r2SCAN meta-GGA predicts that the (0 0 1) face of GeLi$_2$Pd$_4$Si (space group P2$_1$/m, monoclinic) (remark: on (001), C next to Pd, O to Ge and Li) has an E$_a$(CO$_2$(g) dissociative adsorption, r2SCAN) of 1.08 eV, an energy barrier for CO$_2$ dissociation from the molecularly adsorbed state (r²SCAN) of 1.60 eV and a transition-state energy E$_{TS}$ for dissociative adsorption of CO$_2$ (r²SCAN) of 1.08 eV.
r2SCAN meta-GGA gives the (1 1 1) face of Co$_7$Mg$_4$P$_6$ (space group Im-3m, cubic) (remark: on (111), with the saddle 0.10 eV below the gas) an E$_a$(CO$_2$(g) dissociative adsorption, r2SCAN) of 0.00 eV.
r2SCAN meta-GGA gives the (1 0 0) face of Cr$_3$Te$_4$ (space group I-43m, cubic) (remark: on (100), nearest to Cr) an E$_a$(CO$_2$(g) dissociative adsorption, r2SCAN) of 2.53 eV, an energy barrier for CO$_2$ dissociation from the molecularly adsorbed state (r²SCAN) of 2.68 eV and a transition-state energy E$_{TS}$ for dissociative adsorption of CO$_2$ (r²SCAN) of 2.53 eV.
r2SCAN meta-GGA predicts that the (10-10) face of HgInNi$_6$ (space group P-6m2, hexagonal) (remark: on the NiHg side of (10−10), next to Ni) has an E$_a$(CO$_2$(g) dissociative adsorption, r2SCAN) of 0.38 eV, an energy barrier for CO$_2$ dissociation from the molecularly adsorbed state (r²SCAN) of 0.60 eV, a transition-state energy E$_{TS}$ for dissociative adsorption of CO$_2$ (r²SCAN) of 0.38 eV and a dissociative chemisorption energy of CO$_2$ with fragments on neighbouring sites at the r²SCAN level of -0.74 eV.
r2SCAN meta-GGA predicts that the (0 0 1) face of Bi$_2$ClCu$_3$O$_4$Y (space group P4mm, tetragonal) (remark: on the second side of (001), next to Cu) has an E$_a$(CO$_2$(g) dissociative adsorption, r2SCAN) of 1.48 eV, a transition-state energy E$_{TS}$ for dissociative adsorption of CO$_2$ (r²SCAN) of 1.48 eV and a dissociative chemisorption energy of CO$_2$ with fragments on neighbouring sites at the r²SCAN level of 1.21 eV.
r2SCAN meta-GGA predicts that the (0 0 1) face of Bi$_{20}$Cu$_{12}$KO$_{24}$Se$_{10}$Y$_2$ (space group Pmm2, orthorhombic) (remark: on the first side of (001), C next to Cu, O to Bi and Cu) has an E$_a$(CO$_2$(g) dissociative adsorption, r2SCAN) of 1.64 eV, a dissociative chemisorption energy of CO$_2$ with fragments on neighbouring sites at the r²SCAN level of 1.34 eV and a transition-state energy E$_{TS}$ for dissociative adsorption of CO$_2$ (r²SCAN) of 1.64 eV.
r2SCAN meta-GGA gives the (0 1 0) face of B$_3$Pd$_{16}$ (space group C2/c, monoclinic) (remark: on (010), C nearest to Pd, O to B) an E$_a$(CO$_2$(g) dissociative adsorption, r2SCAN) of 0.72 eV.
r2SCAN meta-GGA predicts that the (1 1 1) face of In$_5$MgPt$_3$Te (space group Fmm2, orthorhombic) (remark: on the MgIn side of (111), C next to Pt, O to In and Mg) has an E$_a$(CO$_2$(g) dissociative adsorption, r2SCAN) of 0.19 eV, an energy barrier for CO$_2$ dissociation from the molecularly adsorbed state (r²SCAN) of 0.95 eV, a transition-state energy E$_{TS}$ for dissociative adsorption of CO$_2$ (r²SCAN) of 0.19 eV and a dissociative chemisorption energy of CO$_2$ with fragments on neighbouring sites at the r²SCAN level of -1.12 eV.
r2SCAN meta-GGA gives the (112) surface of Ni6GeSi (space group P4/mmm) (remark: on (112), C nearest to Ni, O to Si) an E$_a$(CO$_2$(g) dissociative adsorption, r2SCAN) of 0.67 eV.